Computed values

Formula & Symmetry & Case & Theory & Remark & Result \\
\hline
alpha-aluminium oxide & R-3c, no. 167 & aluminum-site iridium (IrAl), net magnetization 1 μB (q = -1), 2 μB (q = -2) & DD-r2SCAN & one charge is never the lowest (negative U); the spin is unsure; such barriers missed their lab check, and real ones can be far lower & electron capture barrier Eb (classical, CCD, initial charge state q = -1) 0.00 eV; Marcus barrier height for electron trapping at the defect with charge -1 0.00 eV \\
an intermediate of the gas-phase ligand exchange MoF6 + AlI3 → MoF5I + AlFI2 & - & singlet, with both the old and the new bonds & ωB97M-V//ωB97X-D3(BJ) & not checked against measurements & 298 K enthalpy referenced to the isolated reactants -36.3 kJ/mol \\
pair of neutral Na and Cu atoms in vacuum & - & lowest state found, referenced to the free atoms & scalar-relativistic r2SCAN & not checked against measurements & pair potential V(r) at r = 0.45 Å 853.9 eV; pair potential V(r) at r = 0.5 Å 625.3 eV; pair potential V(r) at r = 0.6 Å 357.2 eV; pair potential V(r) at r = 0.7 Å 216.9 eV; pair potential V(r) at r = 0.8 Å 134.2 eV; pair potential V(r) at r = 0.9 Å 81.33 eV \\
the gas-phase dissociative ionization e⁻ + CH2NH2 → NH2 + CH2⁺ + 2 e⁻ & - & parent molecule: aminomethyl radical & r2SCAN-D4//ωB97X-D3(BJ) & not checked against measurements & thermochemical threshold at 0 K 14.75 eV \\
regular Si-O bond near the interface of SiO2 on the polar faces of 4H-SiC & - & 1.7 Å into the amorphous SiO2 from interface 1, the Si face, (0001), of 4H-SiC against SiO2, total charge 0, reaction: Si-O + H2 → Si-H + H-O & HSE & one path at one site in one model; not checked against measurements & initial-state energy on the reaction path, measured from the bare neutral site and isolated H₂ 0.73 eV; energy at the top of the minimum-energy path relative to the unreacted neutral site and isolated H₂ 3.70 eV; energy of the reaction-path end point relative to the neutral site and H₂ at infinite separation 2.49 eV \\
ruthenium metal (Ru) & P6₃/mmc, no. 194 & cleavage through a sheet of interstitial O in the (0001) plane, O at the cleaved surface after relaxation, O areal density 3.95 nm⁻², i.e. 1 per 4 in-plane primitive cells, uncharged cell, interlayer spacing 2.13 Å at the cut & r²SCAN & - & net Bader charge of oxygen -0.92 e; nearest O–Ru separation 2.002 angstrom; height h_O above the highest host surface atom 1.12 angstrom \\
first intermediate in the aqueous cleavage of the Si-O bond of SiF2-O in the ring SiF2O(SiH2O)2 (a cluster model of strained SiO2) by acid hydrolysis with H3O⁺ & - & 3 further explicit waters, etchant at 1 mol/L, associative path; at this point: adduct & ωB97M-V/SMD//B3LYP-D4 & - & WBI(Si–O_leaving) 0.61; q_IAO(central Si) 1.98 e; IAO-derived partial atomic charge on the O being displaced -1.01 e \\
amorphous Ga-Zn-O with Ga:Zn = 1:5 & - & O atom (bonded to 3 Zn; 2.60 Å from the defect) at interstitial H (charge -1; as H on metal; nearest metals Zn at 1.6 Å, Zn at 1.8 Å, Zn at 2.6 Å, Ga at 2.9 Å and Zn at 3.2 Å) & HSE06 on r2SCAN geometries & such values missed their lab check; a learned potential made the glass; usually not the lowest form at this charge & oxygen-17 quadrupolar coupling C_Q 4.44 MHz \\
wurtzite AlN & P63mc & P on Al's site & G₀W₀@r2SCAN + r2SCAN relaxation energies & the host's gap may be too narrow; not converged with the cell's size; not checked against measurements & (0/2-) defect level above the top of the valence band 5.14 eV \\
single Cu adatom on Ag-substituted Mo(110) (Ag in 1/4 of the top layer) & - & - & r2SCAN+rVV10 & the added element's arrangement is assumed & shortest interatomic distance to Mo at the equilibrium adsorption site (lowest in energy) 2.55 angstrom; perpendicular height over the clean surface's highest atom, in the most favorable site 1.41 angstrom; net Bader charge at the lowest-energy adsorption site -0.25 e; adatom local spin magnetic moment, magnitude, by Hirshfeld analysis at the energetically most favourable site 0.00 μ_B \\
amorphous Zr2Al2O7 & - & reaction Al-O + HF → Al-F + H-O of one molecule with one Al-O bond, at one 1.75 Å bond picked for a low transition state, with the attacked Al bonded to 4 O, and the leaving O to 2 Al and 1 Zr at angles of 108° and 112° to the bond & r2SCAN+rVV10 & this method missed its lab check on reaction energies; a learned potential made the glass; other bonds change too; the search is unsure in glasses with a metal; the molecule falls apart with no barrier; the attacked bond doesn't fully break & ΔG of reaction at 25 °C, 1 bar per gas -0.52 eV; ΔG of reaction at 400 °C, 1 bar per gas 0.06 eV; ΔG of reaction at 900 °C, 1 bar per gas 0.81 eV \\
SiH₂Cl₂* → SiHCl₂* + H* on Co-precovered Co/Si-terminated CoSi(100) (20.5 Co/nm²) & - & simulation cell of 1.17 nm² in the surface plane & harmonic transition-state theory on RPBE//rev-vdW-DF2 & an adsorbed state may be short-lived; the saddle is mainly another motion than the bond's breaking; further bonds break past the saddle & log10 of the reverse rate coefficient in s⁻¹ per surface site at 300 °C, for unit coverages of the reacting species -4.3 \\